DFT results

compound; space group; case; functional; remark; result
Sc4Bi2SeS; I-4m2; -; SevenNet-0 (machine-learned potential); -; wavenumber of the lowest-lying optical phonon at the Brillouin zone centre (negative if imaginary) -92.31 cm^-1
Mn2Co5Si; Pbam; -; MACE-MPA-0 (machine-learned potential); -; heat of formation -0.18 eV per atom
HfCuIn; P-62m; under biaxial strain of +0.5% in the (0001) plane; GGA-PBEsol; -; "density of states within about 0.2 eV of the Fermi energy 0.379 states/eV per atom; strain energy Es 0.462 meV atom⁻¹; average of the two in-plane principal stresses (tension taken as positive) 0.718 GPa"
Nb5W4; I4/mmm; -; BLYP; -; density of states within about 0.2 eV of the Fermi energy 0.719 states/eV per atom
Fe6SiGe; P4/mmm; ferromagnetic; PBEsol+SOC; -; magnetization M 1.25 μ_B/atom
MgVN2; P63/mmc; -; r2SCAN meta-GGA; -; mean atomic volume 9.1 Å3/atom
YAu5Al2; I4/mmm; -; DFT-LDA; doubtful: it includes the strain energy of another functional's geometry; heat of formation -0.54 eV per atom
V2CrGaO6; R3; -; r2SCAN meta-GGA; -; heat of formation -2.44 eV per atom
CaMgCo2Si2; P-3m1; -; SCAN+rVV10; doubtful: the average over energy may be far from the value at the Fermi level itself, and can even change the other way; "density of states within about 0.2 eV of the Fermi energy 0.356 states/eV per atom; electron spin polarization in an energy window around EF 14.51 %"
La2Nb2C3; C2/m; -; r2SCAN meta-GGA; -; "theoretical density 6.690 g cm⁻³; mean NN distance 2.298 Å; a-axis lattice constant 12.69 Å; b lattice parameter 3.512 Å; lattice parameter c 6.101 Å; β angle of the conventional unit cell 114.2 deg"
Ni3Au2Ga2; C2/m; on the lattice of Pd3Au2Ga2; HSE06 hybrid DFT; -; calculated E_gap 0.00 eV
PbCd2ZnSe4; P1; -; HSE06 hybrid DFT; -; calculated E_gap 1.61 eV
Th2NAsO; P1; -; HSE06 hybrid DFT; -; E − E(P3m1 ordering) -0.983 meV atom⁻¹
NiPtO3; R-3; -; HSE06 hybrid DFT; -; calculated E_gap 3.49 eV
Mn3Pt7; C2/m; -; r2SCAN meta-GGA; -; mean atomic volume 15.0 Å3/atom
FeAu2Ag6; C2/m; -; optPBE-vdW; doubtful: it includes the strain energy of another functional's geometry; heat of formation 0.11 eV per atom